Simulation summary

crystal  space group  case  functional  remark  work function Φ [eV]
BaSr4Ca  P4/mmm  (101) surface, 13.3 Å film  r2SCAN+SOC  -  2.49
OsOCl2  Immm  sheet, 3 layers  r²SCAN  doubtful  5.18
AgPtY  Cmcm, no. 63  (0 1 0) slab, t_film = 19.0 Å  GGA-PBEsol  -  2.65
Hf2NTi  Immm, no. 71  (1 0 0) slab, t_film = 11.3 Å  HSE12s  -  2.78